{"formula": "wurtzite aluminium nitride", "sg": "P6_3mc", "case": "Mo dopant on an Al site, charge +2, spin 1/2, about Cs symmetry, nucleus: N with 1 Mo at 1.91 Å and 3 Al at 1.94 to 1.97 Å, 1.91 Å from the atom with the most spin, mean of 2 alike", "xc": "r2SCAN on HSE06 geometries", "¹⁴N quadrupole coupling constant e²qQ/h [MHz]": -0.76, "spin-up minus spin-down electron count in the atom's Voronoi cell [electrons]": 0.046}
{"formula": "hexagonal gallium mononitride", "case": "Fe dopant on a Ga site complexed with an As dopant on a N site, charge +2, spin 5/2, about Cs symmetry, nucleus: N with 1 Fe at 1.91 Å and 3 Ga at 1.95 to 1.99 Å, 1.91 Å from the atom with the most spin, mean of 2 alike", "xc": "r2SCAN on HSE06 geometries", "remark": "a state with opposed spins is lower; not HSE06's ground state; not a gapped ground state in this method", "¹⁴N quadrupole coupling constant e²qQ/h [MHz]": 0.56, "spin-up minus spin-down electron count in the atom's Voronoi cell [electrons]": 0.188}
{"formula": "c-boron nitride", "case": "C dopant on a N site complexed with a C dopant on a N site, charge -1, spin 1/2, about C2v symmetry, nucleus: N with 4 B at 1.56 to 1.59 Å, 2.58 Å from the atom with the most spin, mean of 2 alike", "xc": "r2SCAN on HSE06 geometries", "¹⁴N quadrupole coupling constant e²qQ/h [MHz]": 0.21, "spin-up minus spin-down electron count in the atom's Voronoi cell [electrons]": 0.037}
{"formula": "beta-trisilicon tetranitride", "sg": "P6_3/m", "case": "vanadium dopant on a Si site, charge -1, spin 1, about Cs symmetry, nucleus: N with 2 Si at 1.69 Å and 1 V at 1.94 Å, 1.94 Å from the atom with the most spin", "xc": "r2SCAN on HSE06 geometries", "remark": "the sign means little, as η is near 1", "¹⁴N quadrupole coupling constant e²qQ/h [MHz]": -1.33}